Task: estimate the r²SCAN result for Au3Zn5 (space group Cmmm).
Answer: mean Bader charge on gold atoms -0.74 e and mean Bader charge on zinc atoms 0.44 e